Formula & Space group & Theory & Result \\
\hline
CrZrMg2 & C2/m & r2SCAN & site magnetic moment (max.) 3.65 Bohr magnetons; saturation magnetization 0.32 T; magnitude of the spin polarization at the Fermi level 17 %; energy change from FM to the most stable non-FM ordering 56 meV per magnetic atom \\
Y2C & P-3m1 & r2SCAN & site magnetic moment (max.) 0.07 Bohr magnetons; saturation magnetization 0.00 T; magnitude of the spin polarization at the Fermi level 0.00 % \\